We ran r2SCAN on V6Cr2Al (C2/m) and found that its resistivity–mean free path product along the worst axis is 29.0 ×10⁻¹⁶ Ω m².